DFT results

Q: What does phonons at Γ and the response to a field (r2SCAN) give for BiBa4NSe (I4mm) (temperature: 600, bands: hse06, carriers: holes, doping: 19)?
A: The εs (AMSET input) is 29.9 and the effective polar optical phonon energy is 22 meV.

Task: estimate the r2SCAN's bands fitted to HSE06's (with spin-orbit coupling) result for CuTeSeI (P21/c) (temperature: 600, bands: hse06, carriers: holes, doping: 19).
Answer: HSE06+SOC band gap of the bands used 1.31 eV

Q: What does TASK give for AlTaC2 (I-42d)?
A: The calculated E_gap is 0.97 eV.

Task: estimate the r2SCAN, Reuss's bound at 300 K result for pyrochlore Hf2La2O7 (Fd-3m).
Answer: r2SCAN-calculated K_Reuss at 300 K 168.9 GPa

Task: estimate the r2SCANh result for Ta6BaO16 (Amm2).
Answer: calculated E_gap 3.58 eV

Q: What does r2SCAN+rVV10 give for the (10-11) surface of LuScTe2 (P-3m1)?
A: The surface energy σ is 0.97 J m-2.

Task: estimate the DFT-r2SCAN result for the (02-21) surface plane of MgBaO2 (P3121).
Answer: surface energy σ 1.10 J m-2

Task: estimate the DFT-r2SCAN result for Pb2GaRh3 (P6/mmm).
Answer: calculated E_gap 0.00 eV

Task: estimate the DFT-r2SCAN result for the (010) surface plane of Al2Si2O7 (P-1).
Answer: surface energy σ 0.60 J m-2

Task: estimate the isotropic Eliashberg theory in r2SCAN result for Y2Rh3Cu (R-3m) (spin-orbit: if heavy).
Answer: r2SCAN-based isotropic Migdal–Eliashberg critical temperature corrected for spin-orbit interaction where applicable 0.2 K

Q: What does DD-r2SCANH with spin-orbit coupling give for Cs6Cu2Si2Te7Se (Pm)?
A: The calculated E_gap is 2.56 eV.

Q: What does r2SCAN+U give for Nb3TiO6 (R-3)?
A: The mass per unit volume is 5.36 g cm⁻³ and the formation energy ΔEcp relative to the most competing phases is -42 meV atom⁻¹.

Q: What does G0W0@r2SCAN (with r2SCAN's spin-orbit coupling added) give for Be4TeS3 (I-42m)?
A: The calculated smallest direct gap from G0W0 with spin-orbit coupling is 3.78 eV and the lowest direct bandgap relative to the fundamental bandgap (one-shot GW with spin-orbit interaction) is 0.06 eV.

Task: estimate the r2SCAN+U, quasi-harmonic to first order result for MgFeTi4O10 (Amm2).
Answer: average linear thermal expansion coefficient at 300 K (r2SCAN+U) 6.2 ppm/°C, linear expansion coefficient α averaged over 300–1000 K using r2SCAN with a Hubbard U correction 7.7 ppm/°C, mean Grüneisen coefficient at 300 K using Hubbard-corrected r2SCAN 1.21 and r2SCAN+U thermal pressure coefficient at 300 K 3.23 MPa/K

Q: What does BEEF-vdW give for NbTiAlO6 (Pc)?
A: The mass per unit volume is 4.52 g cm⁻³.

Q: What does Boltzmann equation in r2SCAN give for delafossite AgAlO2 (R-3m) (temperature: 300)?
A: The r2SCAN BTE lattice thermal conductivity at 300 K, averaged over x, y and z is 43.36 W m⁻¹ K⁻¹, the lattice thermal conductivity along the least conductive direction at 300 K (r2SCAN) is 37.98 W m⁻¹ K⁻¹, the κph anisotropy (most conductive over least conductive direction) at T = 300 K in r2SCAN is 1.2, the mean fractional phonon linewidth ⟨Γ/ω⟩ at T = 300 K from r²SCAN is 0.9 % and the wave-like tunneling fraction of the lattice thermal conductivity at 300 K from the Boltzmann transport equation with r2SCAN is 0.41 %.

Q: What does DFT-r2SCAN give for La2PtP2 (Pnma)?
A: The mass per unit volume is 7.30 g cm⁻³, the formation energy ΔEcp relative to the most competing phases is 110 meV atom⁻¹, the cohesive energy (E_coh) is 5.62 eV/atom and the total DOS at the Fermi energy is 0.08 per eV per atom.

Task: estimate the r2SCAN+rVV10 result for K4(O2)F2 (C2/m).
Answer: atomic volume 18.1 Å^3/atom

Task: estimate the r2SCAN+rVV10 result for the (10-1) surface plane of Ga2Te5 (C2/m).
Answer: surface energy σ 0.22 J m-2

Task: estimate the DFT-r2SCAN result for hcp Re (P63/mmc).
Answer: G 182 GPa and E-modulus 472 GPa
When it is measured, the shear modulus is 181 GPa (hcp) and the Young's modulus is 460 GPa (hcp, 293 K, in tension).

Q: What does DFT-HSE06 give for Pb5Cu2Se6 (P4mm)?
A: The calculated E_gap is 0.72 eV.

Task: estimate the Boltzmann equation in r2SCAN result for PbTeO3 (P41) (temperature: 300).
Answer: κl,avg at T = 300 K (r²SCAN) 0.74 W m⁻¹ K⁻¹, r2SCAN BTE phonon thermal conductivity κph in the direction of poorest heat conduction at 300 K 0.69 W m⁻¹ K⁻¹, ratio of maximum to minimum directional lattice thermal conductivity at 300 K from the Boltzmann transport equation with the r2SCAN functional 1.09, average phonon linewidth-to-frequency ratio at 300 K from the Boltzmann transport equation with r2SCAN 7.83 % and wave-like tunneling fraction of the lattice thermal conductivity at 300 K from the Boltzmann transport equation with r2SCAN 45.30 %

Task: estimate the HSE06+D3 result for SnPtSe4 (P-3m1).
Answer: calculated E_gap 0.07 eV

Q: What does DFT-r2SCAN give for the (0001) surface of ScHf4Ag2B8 (P3m1)?
A: The surface energy σ is 0.88 J m-2.